Calculated properties

Crystal	Space group	System	Method	Remark	Result
As1 Cu1 Ga1 Ge1 P3 Si1	P1	(01-1) face	r2SCAN	-	γ$_{surf}$ 0.90 J/m2
Be1 Hg1 Te2	I-42d	(102) face	r2SCAN	-	γ$_{surf}$ 0.26 J/m2
Bi1 Lu1	P-6m2	temperature: 600, bands: hse06, doping: 20	r2SCAN's bands fitted to HSE06's (without spin-orbit coupling)	-	HSE06 energy gap E$_g$ of the underlying band structure (overlap taken as negative) -0.09 eV
In3 P4 Tl1	P-43m	-	r2SCAN+rVV10	-	ρ 5.39 g/cm³; decomposition energy (negative if stable) 54 meV/atom; cohesive energy (E$_{coh}$) 3.28 eV/atom
Al1 C1 N1 Si1	R3m	-	r2SCAN	-	cell volume per atom 10.4 Å3/atom
wurtzite MgO	P63mc	-	r2SCAN	-	d$_h$ 10.8 pC/N; lowest eigenvalue of the piezoelectric strain tensor d$_{3jk}$ (field along polar axis 3) -16.4 pC/N; maximum shear piezoelectric coefficient 47.3 pC/N; max. thickness-shear k² 45.9 %
Lu1 S3 Sr2	P-3m1	-	r2SCAN	-	shear elastic modulus 45 GPa; E-modulus 111 GPa
In3 S4 Si1	I-43m	(310) face	r2SCAN	perhaps lowered by a distortion	γ$_{surf}$ 0.04 J/m2